Compound  Case  Theory  Remark  Cation sublattice layer spacing L7–L8 (L1 at the positive face of the polarization P) [Å]
a free-standing (011) film of 8 cation layers cut from polar orthorhombic (Pca21) Hf0.5Zr0.5O2  polar axis c, Hf and Zr in alternate planes, with 1 HF taken up on each face per 37 Å² cell  r2SCAN+rVV10  not checked against measurements; it may have no barrier to the lower form; only metastable  1.575
a free-standing (011) film of 8 cation layers cut from polar orthorhombic (Pca21) HfO2  polar axis c, with 3 H2O taken up on each face per 37 Å² cell  r2SCAN+rVV10  not checked against measurements  1.811
unsupported (011) nanosheet comprising 8 cationic layers of orthorhombic Pca21-ZrO2  polar axis: c, cell: 1x2 (76 Å²), positive face: F⁻ added, negative face: F replaces O, 3 of each per cell  r2SCAN+rVV10  not checked against measurements; it may have no barrier to the lower form; only metastable  1.687